First-principles data

rVV10 run on carbon in R-3m, +2.4% shear strain between [1-100] and [11-20] (remark: doubtful: the cell may not be fully relaxed) finished: strain-induced change in total energy = 6.955 meV per atom, shearing stress = 10.21 GPa
PBEsol run on Ba3SnO4 in Amm2 finished: computed minimum direct band gap = 2.316 eV
r²SCAN run on CoAu6In2 in C2/m finished: average distance from the Co site to its 12 nearest neighbors = 2.896 angstrom
HSEsol run on Ce2Ru2Al2C in C2/m, -1.5% uniaxial strain along [100], other dimensions held finished: density of states N(E) averaged over approximately E_F ± 0.2 eV = 0.458 states/eV per atom, spin polarization near the Fermi level = 0.49 %, maximum local spin moment = 0.935 Bohr magnetons
AM05 run on hexagonal-diamond germanium in P63/mmc, +4.5% shear strain between [0001] and [1-100] finished: strain-induced change in total energy = 5.615 meV per atom, shearing stress = 1.693 GPa
WC run on Co5Cu3 in R-3m finished: density of states N(E) averaged over approximately E_F ± 0.2 eV = 1.080 states/eV per atom, spin polarization near the Fermi level = -71.72 %, maximum local spin moment = 1.610 Bohr magnetons
rev-vdW-DF2 run on WVSTe3 in P3m1, spins ferromagnetic finished: formation enthalpy = -0.34 eV/atom
vdW-DF2 run on Ca3LaSe4 in Cmmm (remark: doubtful: it includes the strain energy of another functional's geometry) finished: formation enthalpy = -2.14 eV/atom
r²SCAN run on MgYAg2 in P63/mmc finished: volume = 21.7 Å³/atom
HSE06 run on PdS6Br2 in P-1, +1% uniaxial strain along [001], other dimensions held finished: computed minimum direct band gap = 1.974 eV
sX-LDA run on TiTcNiAl in F-43m, on the lattice of TiTcPtAl (remark: doubtful) finished: total magnetic moment per atom = 0.00 μB per atom
HSE06 run on Zr4P in Pm-3m finished: density of states N(E) averaged over approximately E_F ± 0.2 eV = 0.866 states/eV per atom